Calculated properties

rutile SnO2 in P42/mnm, C on O's site, net spin 1 μB at charge +3 and 0 μB at charge +2 by HISS (remark: it has rearranged away from the named sites; the same atoms are lower as another defect; a lower electronic state was found; such values missed their lab check) => Franck–Condon energy EFC in final charge state +3, from the ground-state geometry of initial charge state +2 2.45 eV, Franck–Condon energy EFC in final charge state +2, from the ground-state geometry of initial charge state +3 1.91 eV